{"compound": "Be2 N3 P1", "space_group": "Cmc2_1, no. 36", "method": "HSE", "theoretical smallest direct gap [eV]": 6.538}
{"compound": "RbZnSbCl6", "space_group": "P312", "method": "HSE", "theoretical smallest direct gap [eV]": 4.335}
{"compound": "stannite Cu2CdSiTe4", "space_group": "I-42m, no. 121", "system": "biaxially strained by +2% in the (110) plane", "method": "HISS+SOC", "theoretical smallest direct gap [eV]": 1.326, "energy relative to the unstrained cell [meV/atom]": 6.825, "mean in-plane stress, positive in tension [GPa]": 1.922}
{"compound": "Ag1 As1 F6 Rb2", "space_group": "Fm-3m, no. 225", "method": "evGW0@r²SCAN", "theoretical smallest direct gap [eV]": 5.758}